Computed values

Within harmonic transition-state theory on RPBE//rev-vdW-DF2, Mo(CO)₃* → Mo(CO)₂* + CO* on Mo(111) is found to have a decadic logarithm of the forward rate coefficient in s⁻¹ at 200 °C of 1.4, a decadic logarithm of the forward rate coefficient in s⁻¹ at 300 °C of 3.0, a decadic logarithm of the forward rate coefficient in s⁻¹ at 400 °C of 4.2 and a 300 °C reverse rate constant per site at unit coverages, log10(k/s⁻¹) of 10.5.
the reaction CH3CC* + O* → CH2CC* + OH* on Ru(0001) was studied in harmonic transition-state theory on optB88-vdW//rev-vdW-DF2 (remark: the same calculation in rev-vdW-DF2 missed its lab check on barriers), where its log10(kf/s⁻¹) at 200 °C, per site at unit coverages equals -2.5, its log10(kf/s⁻¹) at 300 °C, per site at unit coverages equals 0.1, its log10(kf/s⁻¹) at 400 °C, per site at unit coverages equals 1.9 and its 300 °C reverse rate constant per site at unit coverages, log10(k/s⁻¹) equals 7.5.